ordered Ni3In0.5Ga0.5 in P4/mmm was studied in DFT-r2SCAN, where its net magnetic moment equals 0.2 μB per atom.
Within SOGGA, the (11-20) surface of LaNiO6I in P312 (10.4 Å film) is found to have a net magnetic moment of 0.1 μB per atom.
the (1 1 0) CrIrGa2 surface in Fm-3m (8.5 Å film) was studied in DFT (LDA), where its net magnetic moment equals 0.8 μB per atom.
Within DFT-r2SCAN, the (11-20) Ru2Co surface in P-6m2 (7.9 Å film) is found to have a net magnetic moment of 1.0 μB per atom.
Within AM05, CoPdNi4 in P3m1 is found to have a net magnetic moment of 0.7 μB per atom.
Within DFT-r2SCAN, the (11-20) Ta3VN4 surface in P-6m2 (5.8 Å film) is found to have a net magnetic moment of 0.1 μB per atom.
Within DFT-PBEsol, the (1 0 1) Nb5Cr4Fe surface in P4/mmm (12.0 Å film) is found to have a net magnetic moment of 0.3 μB per atom.
Within HISS, the (1 1 0) MnRh2Ga surface in Fm-3m (6.3 Å film) is found to have a net magnetic moment of 1.3 μB per atom.
CrAl3 in P6_3/mmc was studied in PBEsol+SOC, where its net magnetic moment equals 0.6 μB per atom.
Within optB88-vdW, Zn4RuO6 in R-3c is found to have a net magnetic moment of 0.2 μB per atom.
PbMn2Cl6 in P-31m was studied in HSE12s, where its net magnetic moment equals 1.1 μB per atom.
Within MS1, Mn2PtPd in Pmmm (remark: not the ground state) is found to have a net magnetic moment of 2.2 μB per atom.
Within DFT-PBEsol, the (1 0 0) YScCr2O8 surface in I-4m2 (3.5 Å film) is found to have a net magnetic moment of 0.2 μB per atom.
Within DFT-HSE06, a thin film exposing the (11-20) face of CsReCl6 (about 14 Å thick (on the ordered crystal's own axes), with F for the outermost Cl) is found to have a net magnetic moment of 0.2 μB per atom.
Ta2VFe3 in P63/mmc was studied in PBEsol+SOC, where its net magnetic moment equals 0.4 μB per atom.
Within BEEF-vdW, CrRuIrGa in F-43m (remark: not the ground state) is found to have a net magnetic moment of 0.5 μB per atom.